| crystal | system | functional | remark | result |
|---|---|---|---|---|
| decomposition of chemisorbed or physisorbed CNH to surface-bound CN and H on Ni/Si-terminated NiSi(111) | - | harmonic transition-state theory on r2SCAN+rVV10//rev-vdW-DF2 | the same calculation in rev-vdW-DF2 missed its lab check on barriers | lg(k_rev/s⁻¹) at 300 °C, site-normalised, unit coverages 0.4 |
| the reaction CH3CH2I* → CH3CHI* + H* on Ir(111) precovered with 7.8 Cl per nm² | 1.03 nm² cell | harmonic transition-state theory on RPBE//rev-vdW-DF2 | the barrier may be too high, as the path starts above the reactants' lowest state; the layer rearranges into a higher form than its reference, and a lower one may exist; the search may have missed a lower arrangement of the layer | lg(k_rev/s⁻¹) at 300 °C, site-normalised, unit coverages 7.3; decadic logarithm of the reactive sticking coefficient at 300 °C in the absence of blocking by the layer -29.6 |
| the reaction Rh(MeCp)(chd)* + O* → Rh(chd)* + cyclo[C(CH3)(O)CHCHCHCH]* on Rh(100) | chd: 1,3-cyclohexadiene | harmonic transition-state theory on r2SCAN+rVV10//rev-vdW-DF2 | the same calculation in rev-vdW-DF2 missed its lab check on barriers; the path may rise further; only an estimate, as no saddle converged | lg(k_rev/s⁻¹) at 300 °C, site-normalised, unit coverages -10.8 |
| decomposition of chemisorbed or physisorbed CH3CNC(CH2)CH2 to surface-bound CH2C(CH2)NCCH2 and H on Co/Si-terminated CoSi2(110) | - | harmonic transition-state theory on optB88-vdW//rev-vdW-DF2 | the same calculation in rev-vdW-DF2 missed its lab check on barriers | lg(k_rev/s⁻¹) at 300 °C, site-normalised, unit coverages 9.1 |